First-principles data

cubic perovskite strontium ferrate(IV) in Pm-3m, no. 221 / HSE06 / DOS near EF (about ±0.4 eV) 0.079 states/eV per atom / spin polarization ratio near the Fermi energy 98.79 % / maximum local spin moment 3.631 Bohr magnetons; vs experimental value: ordered moment = 2.7 μB (cubic perovskite, for Fe, 77 K, stoichiometric, helical order)
Ta3Sn in Pm-3n, Co substituting for Sn, 12.5% Co / r2SCAN+SOC / DOS near EF (about ±0.4 eV) 0.965 states/eV per atom